- Tb₃SiBr₃ (I4₁32): r2SCAN+rVV10 Tb 5d projected DOS at the Fermi level (states/eV per Tb atom) 0.63, Si 3p projected DOS at the Fermi level (states/eV per Si atom) 0.052, Br 4p projected DOS at the Fermi level (states/eV per Br atom) 0.033
- MnZr(BO3)2 (R-3): r2SCAN+U formation energy from the elements -2.92 eV atom⁻¹
- Li2TlAlTe4 (I-4): r2SCAN+rVV10 conduction-band density-of-states effective mass 0.46 m₀, effective density of states in the conduction band at 300 K 7.9e+18 per cm³, energy distance from the lowest conduction band to the next 1.65 eV, valence-band hole effective mass 0.83 m₀, hole density-of-states effective mass 2.1 m₀, effective valence band density of states (300 K) 7.5e+19 per cm³
- intermetallic NbAgAu (P4/nmm): r2SCAN spectral reflectance R(λ) at 450 nm 59 %, spectral reflectance R(λ) at 550 nm 64 %, spectral reflectance R(λ) at 633 nm 65 %, spectral reflectance R(λ) at 650 nm 64 %
- C₂H₈Br₂CdN₄S₂ (Pnma): r2SCAN+rVV10 distance to the convex hull 68 meV atom⁻¹, atomization energy per atom 3.75 eV atom⁻¹, theoretical density 2.81 g/cm³
- rubidium manganese chloride Rb₄Mn₃Cl₁₀ (I4/mmm): r2SCAN+U+rVV10 B/G 2.18, P-wave velocity V_P 3.99 km s⁻¹, speed of sound (transverse waves) 2.13 km s⁻¹, average acoustic velocity 2.38 km s⁻¹, θ_D 236 K, κ_L,min 0.51 W/(m K)
- ZnCrPuO6 (P-31c): r2SCAN effective valence band density of states (300 K) 3.8e+20 per cm³, E(VB) − E(VB−1) in the spin channel of the valence-band maximum 0.00 eV, depth of the opposite-spin valence-band top below the VBM 1.12 eV
- francium gold arsenide FrAu₂As (Cmcm): r2SCAN+SOC valence-band spin-splitting energy 0.00 meV, coefficient α of the SOC-induced valence-band spin splitting 0.00 eV Å, CB spin splitting 0.00 meV, CB spin-splitting coefficient α 0.00 eV Å
- sodium rhodium selenide NaRhSe₂ (P-3m1): r2SCAN slope of E_g versus pressure 10.1 meV/GPa, computed slope of E_g versus the natural logarithm of volume -0.60 eV, computed direct band gap deformation potential ∂E_g,dir/∂ln V -0.38 eV, modulus of hydrostatic compression 59.5 GPa
- potassium nickel sulfide KNi₂S₂ (I4/mmm): r2SCAN modulus of rigidity 29.8 GPa, E 74.4 GPa, Poisson's coefficient ν 0.25, theoretical density 4.06 g/cm³, modulus of hydrostatic compression 47.8 GPa, universal anisotropy index (5G_V/G_R + K_V/K_R − 6) 0.42
- intermetallic PaPd₆Cu (P4/mmm): r2SCAN spectral reflectance R(λ) at 450 nm 53 %, spectral reflectance R(λ) at 550 nm 49 %, spectral reflectance R(λ) at 633 nm 52 %, spectral reflectance R(λ) at 650 nm 53 %
- defect pyrochlore PbTcO₃: r2SCAN elastic tensor component C11 246 GPa, elastic tensor component C12 121 GPa, elastic tensor component C44 89.0 GPa